| Formula | Case | Theory | Remark | net AIM charge on the molecule [e] | Internuclear distance of the molecule's bond [Å] | Maximum displacement magnitude among the glass matrix atoms [Å] | Glass strain energy [eV] |
|---|---|---|---|---|---|---|---|
| a-TiSi2O6 | one HCl molecule, at one cell's bottleneck, in a ring of 2 Ti, 4 Si and 6 O atoms, centred 1.8 Å from the nearest atom of the undisturbed glass, closest contact H to O 2.14 Å, at the transition state | r2SCAN+rVV10 | a learned potential made the glass; for the intact gas, which may also react with the glass | 0.02 | 1.279 | 0.87 | 0.71 |